{"compound": "Zn4Si3GeO12", "space_group": "P-1", "method": "PBEsol", "conduction-band effective mass [m₀]": 0.30}